Computed values

YGa3 (Pm-3m) by r2SCAN => mass of Mg taken up in step 1 relative to initial sample mass 1.6 %